First-principles data

PBE0-D3(BJ)//ωB97X-D3(BJ) gives the electron-induced dipolar dissociation of gaseous PdI2 into I⁻ and PdI⁺ (remark: not checked against measurements; a ground state's spin is unsure) a thermochemical threshold at 0 K of 7.33 eV. PBE0-D3(BJ)//ωB97X-D3(BJ) predicts that the gas-phase dissociative ionization e⁻ + GaHMeCl → GaHMe + Cl⁺ + 2 e⁻ (remark: not checked against measurements) has a thermochemical threshold at 0 K of 17.57 eV.